First-principles data

When Y3Sc3IrTe2 (P-62m) is calculated with r²SCAN, the principal component of the electric field gradient at the yttrium site is -6.06 ×10²¹ V/m², the asymmetry parameter η of the Y EFG tensor is 0.72, the principal component of the electric field gradient at the scandium site is -2.39 ×10²¹ V/m², the asymmetry parameter η of the Sc EFG tensor is 0.89, the absolute value of eQV_zz/h at the scandium nucleus is 12.7 MHz and the highest Sc NQR frequency is 2.49 MHz.
When Yb2WO6 (P2/c) is calculated with r²SCAN, the volume per atom is 12.0 Å3/atom.
We ran r²SCAN+rVV10 on Ta4NbSe10 (R3m) and found that its ρλ product along the least favorable axis is 441 ×10⁻¹⁶ Ω m² and its spin polarisation of the current is 9 %.
When YRh4Ga2 (Pnma) is calculated with r²SCAN, the shortest Rh–Ga bond length is 2.40 Å and the shortest Y–Rh bond length is 2.78 Å.
When Ge2Nb2O7 (P21) is calculated with HSE06, the computed Eg^dir is 2.72 eV and the computed band-gap energy (incl. SOC) is 2.70 eV.
We ran r²SCAN+rVV10 on BaSrMgS3 (Pnma) and found that its effective mass of electrons along the crystallographic b axis is 0.37 m_e, its conduction-band effective mass along a is 0.48 m_e and its electron effective mass along c is 0.68 m_e.
When Ba2CaCuV2F14 (C2/c) is calculated with r²SCAN+U, the volume per atom is 13.7 Å3/atom.
We ran r²SCAN on Pa2O4F (R-3m) and found that its real part ε1 of the complex permittivity for 633 nm light is 3.8 and its absorptive part ε2 of the complex permittivity for 633 nm light is 0.24.